compound & symmetry & case & theory & remark & result \\
\hline
SrMnF$_6$ (strontium manganese fluoride) & R$\bar{3}$m & (11$\bar{2}$0) surface plane, 3.6 Å film & r2SCAN & - & highest spin moment of any atom 2.578 μ_B \\
CsCl-type CoSc & - & - & r2SCAN & doubtful: the moment doesn't fit the electron count, so bands are partly filled on this k-mesh & highest spin moment of any atom 1.037 μ_B \\
CsFeCl$_4$ (cesium iron chloride) & Pnma & - & PBEsol & - & highest spin moment of any atom 3.677 μ_B \\
Ga3AlSe2S2 & P3m1 & neutral Al vacancy, 32-atom cell & r²SCAN+D3(BJ) & - & highest spin moment of any atom 0.075 μ_B \\
MgGeNb$_2$O$_8$ & Cm & Sn-on-Nb substitution (site 2 of 2), 1 in 8 & r2SCAN & doubtful: two programs disagree under PBEsol & highest spin moment of any atom 0.805 μ_B \\
Zr3VSe8 & R-3m & sheet, 1 layer & HSE06+D3(BJ) & doubtful: the cells may be in different spin or electronic states, so their differences needn't come from the stated change & highest spin moment of any atom 1.225 μ_B \\
(100)-oriented MnSr$_2$O$_3$F surface & P4/nmm & 5.7 Å film & HSE06 & not the ground state & highest spin moment of any atom 3.427 μ_B \\
CaMnF6 & C2/m & (010) surface, 8.6 Å film & r²SCAN+rVV10 & doubtful: the result may have an error that comes from the set-up or the analysis & highest spin moment of any atom 2.548 μ_B \\
Na$_2$Li$_2$NpO$_5$ (sodium lithium neptunium oxide) & Cm & - & PBEsol+SOC & - & highest spin moment of any atom 0.959 μ_B; maximum absolute local orbital moment 0.619 μ_B; ΔH$_{mix}$ relative to Na$_4$NpO$_5$ (I4/m) and Li$_4$NpO$_5$ (I4/m) 27.39 meV/atom \\
Rb$_2$MgMnF$_6$ (rubidium magnesium manganese fluoride) & Fm$\bar{3}$m & - & LDA+U & - & highest spin moment of any atom 4.542 μ_B \\
(11$\bar{2}$0)-oriented CoSrAsO$_6$ surface & P312 & 7.3 Å film & HSE06 & - & highest spin moment of any atom 1.176 μ_B \\
CuZnCr$_4$S$_8$ (copper zinc chromium sulfide) & I$\bar{4}$m2 & - & HISS & - & highest spin moment of any atom 2.944 μ_B \\
SrMn$_2$Sb$_2$ (strontium manganese antimonide) & P$\bar{3}$m1 & - & LDA & - & highest spin moment of any atom 4.185 μ_B \\
H$_4$CoO$_2$Br$_2$ & C2/m & - & PBEsol+SOC & - & highest spin moment of any atom 2.482 μ_B; maximum absolute local orbital moment 0.198 μ_B \\
WFeO$_4$Cl & P4/nmm & sheet, 1 layer & HISS & not the ground state & highest spin moment of any atom 4.152 μ_B \\
intermetallic CoAu$_2$In$_2$ & P3m1 & - & HISS & - & highest spin moment of any atom 1.992 μ_B \\
NaBa$_2$RuO$_6$ (sodium barium ruthenium oxide) & Fm$\bar{3}$m & (110) surface plane, 5.8 Å film & HISS & - & highest spin moment of any atom 0.563 μ_B \\
MnAg$_2$GeS$_4$ & I$\bar{4}$ & - & r²SCAN+rVV10 & - & highest spin moment of any atom 4.279 μ_B \\
NpOS & P4/nmm & - & r2SCAN & - & highest spin moment of any atom 3.131 μ_B \\
intermetallic EuIn$_4$ & - & (110) film, about 9 Å thick, with Tl for the outermost In & PBEsol & - & highest spin moment of any atom 6.928 μ_B \\
Ga$_2$V$_2$O$_7$ (gallium vanadium oxide) & C2/m & (110) surface plane, 14.6 Å film & SCAN+rVV10 & - & highest spin moment of any atom 1.529 μ_B \\
Rb$_2$CrCl$_4$ (rubidium chromium chloride) & I4/mmm & (100) surface plane, 5.0 Å film & PBEsol+SOC & - & highest spin moment of any atom 3.624 μ_B; maximum absolute local orbital moment 0.038 μ_B \\
Mg$_{15}$YC$_{16}$N$_{32}$ & R$\bar{3}$m & - & OFR2 & doubtful & highest spin moment of any atom 0.063 μ_B \\
Li$_{17}$CoO$_{18}$ (lithium cobalt oxide) & R3m & far pair & r2SCAN & doubtful: two programs disagree under PBEsol & highest spin moment of any atom 3.023 μ_B; defect pairing energy (negative when pairing is favourable) -4.019 eV \\